DFT results

1. SiO2(101) (α-cristobalite, single SiOH: 4.9 nm⁻²), N atom (in a molecule with no bond to the surface; bonded to 2 C; accepting an H bond from O) of intact adsorbed 1,2,4-triazole, θ = 0.61 nm⁻²: r2SCAN on r2SCAN+rVV10 geometries Bader charge of N (ground state) -1.28 e, Bader charge of N (with the core hole, counting its charge) -1.13 e, adsorbate's gain of Bader electrons with the core hole (which overstates the charge transfer) 0.11